{"compound": "HgIn2O4", "space_group": "Fd-3m", "method": "HSE06", "theoretical Eg [eV]": 1.62}
{"compound": "rhombohedral PbNiO3", "space_group": "R3c", "method": "r2SCAN+U", "average volume per atom [A^3/atom]": 11.8}